[rev-vdW-DF2] a 4-atom Mo cluster on bare GaN(10-10), unreacted with the surface (remark: the same calculation in r2SCAN+rVV10 missed its lab check; rests on an intact structure that is metastable against reacting with the surface): energy of the heaped or upright form less the flat-lying form = 0.60 eV
[binary-encounter-Bethe (BEB) theory on Hartree-Fock orbitals with an ωB97M-V threshold] gaseous BH2(CO), name: carbonyldihydridoboron (remark: not checked against measurements): total electron-impact ionization cross section at 10 eV = 0.0925 Å², total electron-impact ionization cross section at 12 eV = 0.265 Å², total electron-impact ionization cross section at 15 eV = 0.555 Å², total electron-impact ionization cross section at 20 eV = 1.47 Å², total electron-impact ionization cross section at 30 eV = 3.18 Å², total electron-impact ionization cross section at 50 eV = 4.70 Å²
[B2GP-PLYP-D3(BJ)//ωB97X-D3(BJ)] gas-phase dissociation MgCl(OiPr) → Mg(OiPr) + Cl (remark: not checked against measurements): ΔE_diss(0 K) = 4.71 eV
[PBEsol (partly with r2SCAN force constants) + T-matrix and Boltzmann transport] MgO (magnesia), Mg-site Sc (Sc(Mg)), charge +1, no free-carrier scattering, 1e20 defects/cm³ (remark: the same calculation in r2SCAN missed its lab check on dopants that give free carriers; the defect's scattering is probably a little low): phononic thermal conductivity kph at 200 K = 75.1 W m-1 K-1, phononic thermal conductivity kph at 400 K = 35.7 W m-1 K-1, phononic thermal conductivity kph at 600 K = 22.7 W m-1 K-1
[rev-vdW-DF2] ZrAl3 (I4/mmm), (001) surface, outer planes as cut: Zr/Al/Al2/Al at depths of 0.0/0.1/2.3/4.4 Å, axes: 4.0 × 4.0 × 17.3 Å (remark: not checked against measurements): surface energy γ (at mid-range chemical potentials) = 2.34 J/m^2, surface energy γ (Al-poor limit) = 2.15 J/m^2, surface energy γ (Al-rich limit) = 2.52 J/m^2
[DFT (r2SCAN)] polar orthorhombic (Pca21) ZrO2 with La on 12.5% of the cation sites and Ta on 12.5% of the cation sites, stress-free, one quasi-random Zr24La4Ta4O64 cell, uniform polarization reversal with the polar and spacer layers swapping roles (remark: not checked against measurements; the polar phase is strongly distorted): transition-state energy for polarization switching, relative to the initial polar state = 13.5 meV per formula unit, energy difference between the reversed and initial states at fixed dopant positions = -1.2 meV per formula unit, ferroelectric polarization Ps along c, half of the total reversal 2P_s = 33.4 μC cm⁻²
[HSE06 on r2SCAN+rVV10 geometries] 180° wall between polar domains on the (21-30) plane of wurtzite Zn0.667Mg0.333O, an IDB* with a kink every 2½ cells, whose step moves those kinks, one random arrangement of 216 sites (remark: not checked against measurements): domain-wall energy = 148 mJ/m²
[transition-state theory on HSE06-D3(BJ)//r2SCAN+rVV10 with a CCSD(T) cluster correction] H-covered Si(110), reaction SiH3CH3(g) + H* → SiH2CH3* + H2(g) (exchange with a surface group; the molecule's Si atom gives one of its own H atoms to the leaving group, and takes the surface's) at a surface Si atom, 1.25 nm² cell (remark: not checked against measurements; a lower path may exist): log10 of the pseudo-first-order rate constant (s⁻¹) for reaction of a free site with the gas at 1 Torr and 400 °C = -14.7, log10 of the pseudo-first-order rate constant (s⁻¹) for reaction of a free site with the gas at 1 Torr and 600 °C = -10.3, log10 of the pseudo-first-order rate constant (s⁻¹) for reaction of a free site with the gas at 1 Torr and 800 °C = -7.4, log10 of the pseudo-first-order rate constant (s⁻¹) for reaction of a free site with the gas at 1 Torr and 1000 °C = -5.5, lg(k/s⁻¹) for passage over the barrier from the adsorbed state at 400 °C = -6.6
[DFT (r2SCAN)] interstitial O in amorphous In-Zn oxide (In:Zn = 1:2), at a site where it rests at charge 0 as a peroxide ion, with O bonded to Zn at 1.99 Å, In at 2.13 Å, Zn at 2.45 Å, and O bonded to Zn at 2.08 Å, In at 2.30 Å, In at 2.31 Å (remark: a learned potential made the glass; not checked against measurements, and a related check on crystals missed; the RPA puts such levels lower in energy; one site in one model; includes a lasting rearrangement of the glass): (0/-2) CTL below the CBM = 0.62 eV
[DFT (r2SCAN)] interstitial F in amorphous Ga-Zn oxide (Ga:Zn = 2:1), at a site where it rests at charge -1 as a fluoride ion, with F bonded to Ga at 2.05 Å, Ga at 2.05 Å, Fermi level at the conduction band minimum, against ½F2 (remark: a learned potential made the glass; not checked against measurements; one site in one model): defect formation energy E^f[X^q] for q = -1 = -3.38 eV
[DFT (r2SCAN)] amorphous In-Ga-Zn oxide (In:Ga:Zn = 10:1:1), In atom (bonded to 6 O at 2.05 to 2.36 Å), defect-free, quenched sample 4 (remark: such values missed their lab check, which had only other elements; a learned potential made the glass): C_Q (e²qQ/h) of ¹¹⁵In = 183 MHz, EFG asymmetry parameter η = 0.72
[RPBE//rev-vdW-DF2] CH3F adsorbate on (021)-oriented C49 TiSi2 terminated by its Si plane (lattice constants a < c < b) (remark: the same calculation in rev-vdW-DF2 missed its lab check): adsorption energy E_ads (negative = bound) = 0.05 eV, formation energy referenced to gas-phase CH4, HF and H2 = 1.25 eV
[rev-vdW-DF2//r2SCAN+rVV10] clean Ru(0001), reaction Hf(OtBu)4 → C16H35HfO4* + H* (by C-H scission; Hf(OtBu)4 = tetrakis(tert-butoxo)hafnium) at a full inhibitor layer of trimethoxy(propyl)silane (bound by Si(nPr)(OMe)3 → SiC6H15O3* + ½ H2; 1.9 per nm²), less one molecule per cell,, 1.57 nm² cell (remark: not checked against measurements): ETS − E(separated reactants) = -0.23 eV, activation energy from the adsorbed state = 0.78 eV, ΔE‡ shift of the TS level by the inhibitor (inhibited − uninhibited, best site on each) = 1.31 eV, ΔE, separated reactants → adsorbed products = -1.12 eV
[rev-vdW-DF2//PBE0-D3(BJ)] gas-phase reaction Al(C2H5)2(acac) → AlH(C2H5)(acac) + C2H4, acac: acetylacetonate (remark: not checked against measurements): 298 K enthalpy of reaction = 113.9 kJ mol⁻¹
[r2SCAN-D4//PBE0-D3(BJ)] the gas-phase reaction [InH2Br]2 → 2 InH2Br (remark: not checked against measurements): Δ_dissH(298 K) = 124.0 kJ mol⁻¹
[rev-vdW-DF2] formation of Si(CH3)(OC(CF3)(CHC(CF3)(O)))* and CH3* from Si(CH3)2(OC(CF3)(CHC(CF3)(O)))* on the Ir(111) slab: breaking C-Si bond distance at the TS = 2.08 Å, imaginary frequency of the transition state (magnitude, rigid slab) = 110 1/cm, q_ads(TS), net Bader charge = -0.01 e, ZPE correction to the forward barrier = -0.03 eV
[PBEsol ΔSCF on r2SCAN+rVV10 geometries] NH2/NH-terminated β-Si3N4(0001) with 6.0 NH2 nm⁻² and 6.0 NH nm⁻², N atom (in AlClH2N; bonded to 2 H and Al; accepting an H bond from N, donating an H bond to N) of the adsorbed product of the step N-AlMeCl* + NH3 → N-AlCl(NH2)* + CH4 (earlier: AlMe2Cl monomer binds at N-H and loses Me as CH4), coverage 0.67 per nm² (remark: not checked against measurements; the product may have lower forms): N 1s chemical shift referenced to the nitrogen atom bonded to 3 H in the free NH3 molecule = -4.48 eV
[r2SCAN with HSE06 band edges] Al7GaN8 (Cm), Na at an interstitial site (Na(i)), an ordered alloy, in the growth that favours it most, with chemical potentials relative to the elements of -0.15 eV for Na (remark: a lower state may be missing; not checked against measurements): formation energy at the VBM for charge state +1 = 1.90 eV, energy of defect formation with the Fermi level at the gap centre = 4.51 eV
[RPBE on rescaled r2SCAN geometries] Al3Sc (scandium trialuminide) (Pm-3m), freestanding (111) thin film (t = 0.71 nm), 3 atomic layers, with 3.5 Cl atoms/nm² adsorbed in an ordered layer on the top face, 300 K, current along [10-1] (remark: not checked against measurements): width-normalised ballistic conductance for a chemical potential shift of -0.2 eV = 3.43 G₀/nm, width-normalised ballistic conductance for a chemical potential shift of -0.1 eV = 2.49 G₀/nm, width-normalised ballistic conductance for a chemical potential shift of +0.1 eV = 3.52 G₀/nm, width-normalised ballistic conductance for a chemical potential shift of +0.2 eV = 3.21 G₀/nm
[transition-state theory on r2SCAN+rVV10] clean Mo(110), reaction MoO2Cl2 → MoO2Cl* + Cl* at a full inhibitor layer of 3-hexyne (bound by hexyne → C6H9* + ½ H2; 3.3 per nm²), 1.54 nm² cell, gas at 10 Pa (remark: not checked against measurements; from a constrained structure, not a true saddle; the adsorbed precursor is ionized, so this holds only at about one per cell; the top may be a constrained point on the way into the layer; with estimated vibrations): base-10 logarithm of the per-site net rate in s⁻¹ at 250 °C, assuming no competing reactions = 1.0, base-10 logarithm of the per-site net rate in s⁻¹ at 400 °C, assuming no competing reactions = 0.6, base-10 logarithm of the per-site net rate in s⁻¹ at 550 °C, assuming no competing reactions = 0.4
[PBEsol at r2SCAN's lattice] alpha-quartz silicon dioxide, B–vacancy complex (B(Si)–Va(O)), charge 0, C1 symmetry: average distance between the defect B atom and 3 neighboring O atoms = 1.371 Å
[PBE0-D3(BJ) on r2SCAN+rVV10 geometries] sp²-bonded amorphous BN, one H2 molecule, at one cell's lowest site, centred 2.99 Å from the nearest atom of the undisturbed glass, closest contact H to B 2.95 Å (remark: not checked against measurements; the glass is a bond-switching model; for the intact gas, which may also react with the glass): incorporation energy E_inc (free-gas reference, negative means bound) = -0.19 eV
[HISS] N on O's site in amorphous InGaZnO4 of low density (5.24 g/cm³), at an O site originally bonded to Ga at 1.86 Å, Ga at 1.90 Å, Zn at 2.03 Å, Zn at 2.27 Å (remark: a learned potential made the glass; not checked against measurements, and a related check on crystals missed; a single hole may be bound too weakly; one site in one model; includes a lasting rearrangement of the glass): donor ionization energy (+1/0) = 2.19 eV, (+1/0) CTL above the VBM = 1.17 eV
[rev-vdW-DF2] RhF5 (P21/c) (remark: not checked against measurements; open d shells are described poorly without a U): formation energy = -1.41 eV per atom
[PBE0-D3(BJ) on r2SCAN+rVV10 geometries] amorphous silicon nitride with 20 at.% incorporated H (SiN:H, simulated as Si44N62H26), reaction Si-H + H2 → Si-H + H2 of one molecule with one Si-H bond, at the bond with the lowest transition state found (remark: barely checked against measurements; the glass is a bond-switching model; probably about 0.2 eV too low, to judge by coupled cluster on molecules): ΔE‡ relative to the molecule's lowest minimum beside the bond = 1.80 eV
[ωB97M-V//ωB97X-D3(BJ)] gaseous Te(OiPr), name: isopropoxotellurium (remark: not checked against measurements): AIE = 8.07 eV
[r2SCAN+rVV10 with PBEsol's Born charges and ε∞] perovskite SrTiO3 with 1 Hf for Ti in 4 formula units, (110) film clamped to the lattice of SrRuO3, space group P1, pseudocubic axes a ≤ b, single domain at 0 K and fixed strain (remark: this method missed its lab check; a very soft mode makes the permittivity uncertain normal to the film; for one orientation of the dopants; the cell is polar, so this may be a frozen ferroelectric's response; omits the quantum motion that keeps real SrTiO3 non-polar): minimum eigenvalue of the total (electronic + ionic) dielectric tensor = 85.6, intermediate principal static dielectric constant = 96.3, static relative permittivity εr (maximum principal value) = 168
[LAK on r2SCAN geometries] amorphous Ga-Zn mixed oxide with a molar Ga-to-Zn ratio of 5:1, Zn atom (bonded to 4 O; to 5 O without the defect; 2.29 Å from the defect) at an O vacancy holding two H (charge 0; as two H on metals; the missing O was bonded to 2 Ga and 2 Zn; nearest metals Zn at 1.8 Å, Ga at 2.0 Å, Ga at 2.1 Å, Zn at 2.3 Å and Ga at 3.3 Å) (remark: such values missed their lab check; a learned potential made the glass): C_Q (e²qQ/h) of ⁶⁷Zn = -19.8 MHz
[r2SCAN ΔSCF on r2SCAN+rVV10 geometries] uncovered (111) face of CoSi2 with a terminal silicon–cobalt–silicon trilayer, C atom (in C2H6N; bonded to 3 H and N; one of 2 alike) of reacted Ta(NMe2)5 (split into C8H24N4Ta (on Co and Si) and C2H6N (on Si)), coverage 0.91 per nm² (remark: its lab check passed, but had no case like this; other products may be lower): C 1s XPS peak position on a Fermi-referenced binding-energy scale calibrated with one measured line = 285.23 eV
[CCSD(T)//ωB97X-D3(BJ)] gas-phase dissociative electron attachment e⁻ + NHtBu → (CH3)2CNH + CH3⁻, parent molecule: tert-butylaminyl radical (remark: not checked against measurements): thermochemical threshold at 0 K = 0.53 eV
[rev-vdW-DF2] Ni(CH3N(CH3)CH2C(CH3)O) adsorbed on Ni/Si-terminated NiSi(111): q_Bader(ads) = -1.54 e, adsorption-induced work function shift Δφ for a surface area of 1.16 nm² per adsorbate = -0.99 eV, upper end of the adsorbate's harmonic vibrational spectrum = 3087 1/cm
[r2SCAN-D4//ωB97X-D3(BJ)] reaction Zn(OSiH3)(g) + e⁻ → Zn(g) + SiH3O⁺(g, rearranged) + 2e⁻ (remark: not checked against measurements): thermochemical threshold at 0 K = 8.50 eV